{"compound": "beta-silicon nitride", "system": "substitutional Al impurity at the Si site, charge 0, spin 1/2, about Cs symmetry, nucleus: Si with 4 N at 1.73 to 1.74 Å, 3.36 Å from the atom with the most spin, mean of 4 alike", "method": "DFT-HSE06", "remark": "the isotropic part lacks core polarization", "isotropic ²⁹Si hyperfine coupling a [MHz]": 4.87, "axial ²⁹Si hyperfine coupling b (A∥ = a + 2b) [MHz]": -0.48}
{"compound": "diamond cubic silicon", "system": "substitutional Sn next to a C interstitial defect, charge +1, spin 1/2, about Cs symmetry, nucleus: Si with 1 C at 1.82 Å and 3 Si at 2.34 to 2.40 Å, 1.82 Å from the atom with the most spin", "method": "r2SCAN on HSE06 geometries", "remark": "sensitive to the k-mesh; rough, as it's sensitive to the k-mesh; the isotropic part lacks core polarization", "isotropic ²⁹Si hyperfine coupling a [MHz]": 25.6, "axial ²⁹Si hyperfine coupling b (A∥ = a + 2b) [MHz]": -1.16}
{"compound": "α-quartz SiO2", "space_group": "P3221", "system": "B on Si's site next to interstitial F, charge -1, spin 1/2, about C1 symmetry, nucleus: Si with 1 F at 1.64 Å and 4 O at 1.64 to 1.85 Å, 1.66 Å from the atom with the most spin", "method": "PBEsol on HSE06 geometries", "remark": "the isotropic part lacks core polarization", "isotropic ²⁹Si hyperfine coupling a [MHz]": 38.1, "axial ²⁹Si hyperfine coupling b (A∥ = a + 2b) [MHz]": -1.72}
{"compound": "4H-silicon carbide", "system": "substitutional O impurity at the C site next to a C vacancy, 4H polytype, charge +1, spin 1/2, on the hexagonal site of C and the quasi-cubic site of C, about Cs symmetry, nucleus: Si with 4 C at 1.88 to 1.93 Å, 3.12 Å from the atom with the most spin, mean of 2 alike", "method": "r2SCAN on HSE06 geometries", "remark": "rough, as it's sensitive to the k-mesh; the isotropic part lacks core polarization", "isotropic ²⁹Si hyperfine coupling a [MHz]": -7.26, "axial ²⁹Si hyperfine coupling b (A∥ = a + 2b) [MHz]": -1.00}
{"compound": "zinc-blende Si0.5Ge0.5", "system": "C interstitial defect, an ordered alloy, charge +1, spin 1/2, about C2v symmetry, nucleus: Si with 4 Ge at 2.38 to 2.40 Å, 5.39 Å from the atom with the most spin, mean of 4 alike", "method": "DD-PBE0 on HSE06 geometries", "remark": "sensitive to the k-mesh; rough, as it's sensitive to the k-mesh; the isotropic part lacks core polarization", "isotropic ²⁹Si hyperfine coupling a [MHz]": -7.14, "axial ²⁹Si hyperfine coupling b (A∥ = a + 2b) [MHz]": -1.60}